- SnSiO4 in Cmmm, (010) surface, 12.9 Å film: DFT (LDA) electron affinity 6.10 eV
- CsSrBr3 in Pnma, (001) surface, 12.1 Å film: WC electron affinity 1.96 eV
- Sn2ZnO3, neutral point defect Sn(Zn) in a sheet, 36 atoms per supercell: DFT-r2SCAN (remark: doubtful: it relaxed to a cell whose proportions differ from the given one's by over 8%) electron affinity 2.76 eV
- Janus PtSSe in P3m1, sheet, 1 layer: DFT (LDA) (remark: doubtful) electron affinity 4.31 eV
- monoclinic ordered Mg0.6Zn0.4O(100) in C2/m, no. 12, 17.3 Å thin film: HSE06+D4 electron affinity 4.60 eV
- Al2SeS, sheet: HSE06@PBE electron affinity 3.70 eV
- monoclinic ZrTiSeS5 in Pm, no. 6, nanosheet, 1L: vdW-DF-cx (remark: doubtful) electron affinity 5.26 eV
- β-Ge3N4 in P63/m, (0001) surface, 4.6 Å film: DFT-r2SCAN electron affinity 5.67 eV
- orthorhombic CdAs(001) in Pbca, no. 61, 4.1 Å thin film: HSE06@PBE electron affinity 3.41 eV
- hexagonal CaFCl(11-20) in P63/mmc, no. 194, 5.9 Å thin film: DFT-r2SCAN electron affinity 1.22 eV
- MgO(001), 16.8 Å thin film: DFT-HSE06 electron affinity 1.35 eV [lab value: MgO (Fm-3m): electron affinity 1 eV]
- trigonal B2PSb(11-20) in P3m1, no. 156, 3.5 Å thin film: HSE03 electron affinity 4.22 eV
- rhombohedral ordered Mg0.2Zn0.8Te(11-20) in R3m, no. 160, 6.5 Å thin film: WC electron affinity 3.51 eV
- SnSi3 in R3m, (11-20) surface, 4.0 Å film, hydrogen-capped: WC electron affinity 2.98 eV
- rhombohedral Li2HCl(10-10) in R-3m, no. 166, 5.8 Å thin film: DFT-PBEsol electron affinity 1.71 eV
- LaAgOS in P4/nmm, (100) surface, 8.1 Å film: HSE06@PBE electron affinity 2.45 eV
- HfSiC2 in R3m, (11-20) surface, 5.0 Å film: DFT (LDA) electron affinity 3.96 eV
- gamma-AlH3(010), 3.7 Å thin film: DFT-r2SCAN electron affinity 2.69 eV
- monoclinic ordered SnSe1.25S0.75 in Cm, no. 8, nanosheet, 2 layers thick: HSE06@PBE (remark: doubtful) electron affinity 5.04 eV
- monoclinic ordered Cd0.5Hg0.5Cl2 in C2/m, no. 12, nanosheet, 2 layers thick: PBE+D3 electron affinity 4.98 eV
- zinc-blende BP(110), 6.4 Å thin film: PBEsol+D3 electron affinity 5.24 eV
- AlB3N4, nanosheet: DFT-PBE electron affinity 1.50 eV
- chalcopyrite AgGaS2(110), 4.0 Å thin film: DFT-PBE electron affinity 3.68 eV
- Ag2Se in P212121, (100) surface, 4.5 Å film: revPBE electron affinity 4.00 eV
- Y2O3 in R-3c, (0001) surface, 7.6 Å film: DFT-PBE electron affinity 1.38 eV [lab value: Y2O3 (Ia-3): electron affinity 1.84 eV]
- SiO2, (001) surface slab, thickness t ≈ 8 Å: DFT-r2SCAN electron affinity 4.05 eV
- zinc-blende InN(110), 7.1 Å thin film: DFT-PBEsol electron affinity 4.71 eV [lab value: InN (P63mc): electron affinity 5.8 eV (approximate)]
- Ge4H, nanosheet: DFT-PBE electron affinity 4.27 eV
- 2H-WSSe in P63mc, no. 186, nanosheet, 1L: DFT (LDA) (remark: doubtful) electron affinity 3.65 eV
- InSb, (110) film, about 12 Å thick, with Bi for the outermost Sb: PBE+D3(BJ) electron affinity 3.38 eV
- B1 AlN(001), 8.1 Å thin film: DFT-PBEsol electron affinity 1.54 eV [lab value: AlN (wurtzite, P63mc): electron affinity 1.9 eV (298 K)]
- Sn2Ge2SeTe3 in Pm, sheet, 1 layer: DFT (LDA) (remark: doubtful) electron affinity 3.86 eV